First-principles data

[PBEsol+DMFT] MnGe4S5 (I4) (remark: not the ground state): calculated band gap = 0.68 eV
[HSE06] Ti2NbRuN4 (P-6m2): calculated band gap = 0.00 eV
[HSE06] Ca6MoWO12 (R-3), ε_[11-20] = +1%, uniaxial: calculated band gap = 4.15 eV
[PBEsol] Ir7Pt (Fmm2), ε_[001] = -1.5%, uniaxial: calculated band gap = 0.00 eV
[HSE06] LiGaMn2O6 (R3), spins ferromagnetic: calculated band gap = 2.25 eV
[PBEsol+DMFT] PbCoS2 (P4/nmm), with the lattice vectors of BaCoS2: calculated band gap = 0.00 eV
[rev-vdW-DF2] Ta2Si (I4/mcm), ε_[110] = +2.4%, uniaxial: calculated band gap = 0.00 eV [lab value: unstrained Ta2Si (I4/mcm): band gap 0 eV (metallic, no gap)]
[rev-vdW-DF2] GaAlSe3 (Cmc21), +2% [001] uniaxial strain, lateral dimensions fixed: calculated band gap = 0.62 eV
[LDA] A15 Cr3Rh (Pm-3n), +0.5% isotropic strain within the (001) plane: calculated band gap = 0.00 eV [lab value: unstrained Cr3Rh (A15, Pm-3n): band gap 0 eV (a metal, no gap)]
[HSE06] Li2AlBSe4 (I-4): calculated band gap = 3.50 eV
[PBEsol] HgMg4S5 (I-4), ε_[110] = +1.5%, uniaxial: calculated band gap = 2.30 eV
[PBEsol] HfTiPt3Ni3 (Fmmm), external pressure of 3 GPa: calculated band gap = 0.00 eV
[HSE06] Cd2Hg2ZnSe3S2 (Cm), +2% isotropic strain within the (100) plane: calculated band gap = 0.99 eV
[MGGAC] NdCu2BiO2Se2 (P4mm) (remark: doubtful): calculated band gap = 0.00 eV
[HSE12s] BeAg2GeSe4 (C2): calculated band gap = 1.84 eV
[PBEsol+DMFT] CrS2 (R3m): calculated band gap = 0.40 eV